Computed values

formula & symmetry & case & theory & remark & result \\
\hline
intermetallic Ti$_2$NiPd$_2$ & Cm & - & PBEsol & - & density of states within about 0.4 eV of the Fermi level 0.922 states/eV per atom; shear modulus (Hill average) 41.94 GPa; Young's modulus (Hill average) 116.7 GPa; highest zone-centre vibration of the computed cell 282.7 cm⁻¹; energy of mixing from Ti2Ni3 and Ti2Pd3 in the C2/m structure 23.21 meV/atom; Poisson's ratio (Hill average) 0.392 \\
hafnium zirconium titanium nitride Hf$_2$ZrTi$_3$N$_6$ & C2/m & - & HSE03+SOC & - & density of states within about 0.4 eV of the Fermi level 0.333 states/eV per atom \\
intermetallic Nb$_6$Mo$_2$WPt$_3$ & Immm & - & r²SCAN & doubtful: the cells may differ in a second way, such as a distortion that only some of them made, so their differences needn't come from the stated change & density of states within about 0.4 eV of the Fermi level 0.977 states/eV per atom; highest zone-centre vibration of the computed cell 228.9 cm⁻¹ \\
zirconium molybdenum sulfide ZrMoS$_4$ & Pmmn & under uniaxial strain of +3.6% in the [100] direction & LDA & - & density of states within about 0.4 eV of the Fermi level 0.627 states/eV per atom \\
intermetallic Ti$_2$NbAl$_9$ & Fmmm & - & PBEsol & - & density of states within about 0.4 eV of the Fermi level 0.360 states/eV per atom; shear modulus (Hill average) 99.70 GPa; Young's modulus (Hill average) 233.8 GPa; highest zone-centre vibration of the computed cell 378.1 cm⁻¹; energy of mixing from TiAl3 and NbAl3 in the I4/mmm structure -0.967 meV/atom; Poisson's ratio (Hill average) 0.172 \\
intermetallic PtNiCuRu & Pmmm & - & LDA & - & density of states within about 0.4 eV of the Fermi level 1.451 states/eV per atom \\
calcium niobium oxide CaNbO$_3$ & I4/mcm & - & r²SCAN & - & density of states within about 0.4 eV of the Fermi level 0.312 states/eV per atom \\
Ti$_3$SiN$_2$ & P6$_3$/mmc & constrained to the Ti$_3$GeN$_2$ lattice & optB88-vdW & - & density of states within about 0.4 eV of the Fermi level 0.435 states/eV per atom \\
intermetallic La$_2$Rh$_2$Au & P2/m & - & HSE06 & - & density of states within about 0.4 eV of the Fermi level 0.458 states/eV per atom \\
intermetallic Sc$_3$Hf$_2$ZrIr$_6$ & C2/m & - & HISS & - & density of states within about 0.4 eV of the Fermi level 0.253 states/eV per atom; energy of mixing from ScHfIr2 and ScZrIr2 in the Cmmm structure 0.338 meV/atom \\
tantalum tetrafluoride & I4/mmm & - & rVV10 & doubtful: it relaxed to a cell whose proportions differ from the given one's by over 8% & density of states within about 0.4 eV of the Fermi level 0.580 states/eV per atom; highest zone-centre vibration of the computed cell 593.8 cm⁻¹ \\
intermetallic BaZn$_2$AgGa & I4mm & - & r²SCAN & - & density of states within about 0.4 eV of the Fermi level 0.478 states/eV per atom; highest zone-centre vibration of the computed cell 183.3 cm⁻¹; energy of mixing from BaZn3Ga and BaAg3Ga in the I4mm structure -4.557 meV/atom \\
intermetallic LuPd & P2$_1$/m & - & SOGGA & - & density of states within about 0.4 eV of the Fermi level 0.579 states/eV per atom \\
NbTa2 & Fd-3m & - & LDA & - & density of states within about 0.4 eV of the Fermi level 1.135 states/eV per atom \\
CdHgZn4Se2Te4 & P2 & - & PBEsol & - & density of states within about 0.4 eV of the Fermi level 0.052 states/eV per atom; highest zone-centre vibration of the computed cell 203.6 cm⁻¹ \\
V$_2$Ti$_4$CN$_5$ & P3m1 & - & HSE06 & - & density of states within about 0.4 eV of the Fermi level 0.315 states/eV per atom \\
Nb5V3Au4 & P1 & - & HSE06 & - & density of states within about 0.4 eV of the Fermi level 0.639 states/eV per atom \\
GaIn$_2$Ni$_3$Co$_3$Hf$_3$ & Imm2 & - & HSE06 & - & density of states within about 0.4 eV of the Fermi level 0.136 states/eV per atom; spin polarisation near the Fermi level 86.93 %; largest spin moment on one atom 1.750 μB \\
B$_{12}$SiC & R3m & - & PBEsol & - & density of states within about 0.4 eV of the Fermi level 0.207 states/eV per atom; highest zone-centre vibration of the computed cell 1078 cm⁻¹ \\
HfZr2Ir6Pt3 & C2/m & - & r²SCAN & - & density of states within about 0.4 eV of the Fermi level 0.478 states/eV per atom; highest zone-centre vibration of the computed cell 218.2 cm⁻¹; energy of mixing from ZrIr2Pt and HfIr2Pt in the P4/mmm structure 0.475 meV/atom \\
Ga$_2$In$_2$Mg$_4$SrBa & Amm2 & - & MS0 & - & density of states within about 0.4 eV of the Fermi level 0.496 states/eV per atom \\
intermetallic Ru$_2$Rh$_4$In$_5$Ga & I4mm & under uniaxial strain of +1% in the [110] direction & r²SCAN & - & density of states within about 0.4 eV of the Fermi level 0.379 states/eV per atom; energy relative to the unstrained cell 0.757 meV/atom; uniaxial stress, positive in tension 1.557 GPa \\
Fe2SnGe & Immm & - & AM05 & - & density of states within about 0.4 eV of the Fermi level 0.797 states/eV per atom \\
chromium molybdenum silicide CrMo$_2$Si & Ama2 & - & r²SCAN & - & density of states within about 0.4 eV of the Fermi level 0.555 states/eV per atom; highest zone-centre vibration of the computed cell 386.6 cm⁻¹; energy of mixing from Mo3Si and Cr3Si in the Pm-3n structure 53.05 meV/atom \\
intermetallic Ca$_3$YLu$_2$Co$_6$ & Cmmm & - & PBEsol & - & density of states within about 0.4 eV of the Fermi level 1.388 states/eV per atom; shear modulus (Hill average) 39.31 GPa; Young's modulus (Hill average) 100.4 GPa; Poisson's ratio (Hill average) 0.277; longitudinal speed of sound in a polycrystal 4.205 km/s; transverse speed of sound in a polycrystal 2.337 km/s \\
ZrHfSeTe$_3$ & Cm & - & LAK & - & density of states within about 0.4 eV of the Fermi level 0.163 states/eV per atom \\
intermetallic Sc$_6$CoNi$_3$Zn$_2$ & I4mm & biaxial ε$_∥$ = +0.8%, (001) plane & TM & - & density of states within about 0.4 eV of the Fermi level 0.689 states/eV per atom \\
intermetallic TiV$_3$Ru$_4$ & Im$\bar{3}$m & - & r²SCAN & doubtful: the cells may be in different spin or electronic states, so their differences needn't come from the stated change & density of states within about 0.4 eV of the Fermi level 0.935 states/eV per atom; energy of mixing from VRu and TiRu in the Pm-3m structure -11.53 meV/atom \\
Ba4Pt2ZnCuSb4 & Imm2 & -3% uniaxial strain along [001], other dimensions held & r²SCAN & - & density of states within about 0.4 eV of the Fermi level 0.232 states/eV per atom; energy relative to the unstrained cell 10.22 meV/atom; uniaxial stress, positive in tension -3.757 GPa \\
V3Pd2 & I4/mmm & - & BEEF-vdW & - & density of states within about 0.4 eV of the Fermi level 0.928 states/eV per atom \\
cobalt nickel boride CoNiB & Fmmm & - & r²SCAN & - & density of states within about 0.4 eV of the Fermi level 0.766 states/eV per atom; spin polarisation near the Fermi level -48.53 %; largest spin moment on one atom 1.442 μB \\
Sr2AlFeO6 & Fm-3m & - & PBEsol & not the ground state & density of states within about 0.4 eV of the Fermi level 0.215 states/eV per atom; spin polarisation near the Fermi level -60.77 %; shear modulus (Hill average) 107.8 GPa; Young's modulus (Hill average) 269.6 GPa; highest zone-centre vibration of the computed cell 765.4 cm⁻¹; largest spin moment on one atom 2.135 μB \\